{"formula": "Hf₂NbTe₆", "sg": "P3̄1m", "case": "ordered, space group P3̄1m, 67% unlike pairs", "xc": "LDA", "density of states within about 0.4 eV of the Fermi energy [states/eV per atom]": 0.545}